PBEsol gives fluorite-type CoSi2 (Fm-3m, #225) ((001) plane strained biaxially by +1.5%) a volumetric mass density of 4.997 g cm⁻³, a mean distance to the closest neighbouring atom of 2.317 Å, a shortest Si–neighbor distance in the first coordination shell of 2.317 Å, a longest Si–neighbour distance in the first coordination sphere of 2.317 Å and a strain perpendicular to the (001) plane of -1.725 %. As measured, unstrained CoSi2 (cubic, Fm-3m) has a density of 4.94 g/cm³ (theoretical density).
rev-vdW-DF2 gives Sn3C2Ge (P3m1) a volumetric mass density of 6.228 g cm⁻³, a mean distance to the closest neighbouring atom of 2.278 Å, an a-axis length of 3.795 Å, a c of 19.36 Å and a mean distance between the Sn site and its first-shell neighbors of 2.269 Å.
PBE gives Pb2NbRuO6 (P4/mmm, #123) a volumetric mass density of 8.877 g cm⁻³, a mean distance to the closest neighbouring atom of 2.148 Å, an a-axis length of 4.052 Å, a c of 8.023 Å and an average Ru-site bond length (6 nearest neighbors) of 2.030 Å.
PBE predicts that HfNbSi4 (F222, #22) has a volumetric mass density of 6.889 g cm⁻³, a mean distance to the closest neighbouring atom of 2.595 Å, an a-axis length of 4.951 Å, a cell length b of 8.514 Å, a c of 8.778 Å and an average Nb-site bond length (10 nearest neighbors) of 2.770 Å.
PBEsol gives rock-salt SnP (Fm-3m, #225) (uniaxial [001] strain of +3%) a volumetric mass density of 5.810 g cm⁻³, a mean distance to the closest neighbouring atom of 2.744 Å, a shortest P–neighbor distance in the first coordination shell of 2.744 Å, a longest P–neighbour distance in the first coordination sphere of 2.840 Å and a mean strain normal to the load axis of -0.473 %. When SnP (NaCl type, Fm-3m) is measured, the density is 5.86 g/cm³ (high-pressure phase quenched to ambient, powder X-ray diffraction).
PBE+D3(BJ) gives ZnSnO2 (P4mm) a volumetric mass density of 5.351 g cm⁻³, a mean distance to the closest neighbouring atom of 2.076 Å, an a-axis length of 3.888 Å and an average Zn-site bond length (4 nearest neighbors) of 2.021 Å.
PBE gives PtCoB2 (P21/m, #11) a volumetric mass density of 12.10 g cm⁻³, a mean distance to the closest neighbouring atom of 2.026 Å, an a-axis length of 4.127 Å, a cell length b of 3.196 Å, a c of 5.784 Å and a conventional-cell β of 97.15 deg.
PBE predicts that In (P6/mmm, #191) has a volumetric mass density of 6.795 g cm⁻³, a mean distance to the closest neighbouring atom of 3.101 Å, an a-axis length of 3.232 Å, a c of 3.101 Å and an average In-site bond length (6 nearest neighbors) of 3.189 Å. In the lab, In (A6, I4/mmm) shows a density of 7.31 g/cm³ (298 K).
PBEsol predicts that rock-salt PbSe (Fm-3m) has a volumetric mass density of 8.398 g cm⁻³, a mean distance to the closest neighbouring atom of 3.047 Å, an a-axis length of 6.094 Å and an average Se-site bond length (6 nearest neighbors) of 3.047 Å. Experiment gives it a density of 8.27 g/cm³ (rock-salt) and a = 6.125 Å (cubic).
r2SCAN predicts that ScGaGeO (R-3m, #166) has a volumetric mass density of 5.119 g cm⁻³, a mean distance to the closest neighbouring atom of 2.176 Å, an a-axis length of 3.823 Å, a c of 31.26 Å and a mean distance between the Ga site and its first-shell neighbors of 1.882 Å.
PBE gives NiPdGe (P-62m) a volumetric mass density of 9.540 g cm⁻³, a mean distance to the closest neighbouring atom of 2.451 Å, an a-axis length of 6.336 Å, a c of 3.571 Å and an average Ni-site bond length (4 nearest neighbors) of 2.403 Å. In experiments on NiPdGe (PbFCl type, P4/nmm), the density is 9.74 g/cm³ (X-ray density, X-ray diffraction).
PBE gives PtAgIr3 (R3m, #160) a volumetric mass density of 19.17 g cm⁻³, a mean distance to the closest neighbouring atom of 2.724 Å, an a-axis length of 2.770 Å, a c of 34.40 Å and an average Ir-site bond length (12 nearest neighbors) of 2.773 Å.